DFT results

Compound; System; Theory; Remark; Vertical emission energy if radiative (hole capture at charge -3) [eV]; Vertical photoionization energy (hole release from charge -2) [eV]
monoclinic hafnium oxide; rhodium atom occupying a hafnium lattice site (RhHf), net spin 1 μB at charge -2 and 0 μB at charge -3, in a metastable form at charge -2; HISS; "the host also self-traps holes; such values missed their lab check"; 4.00; 6.00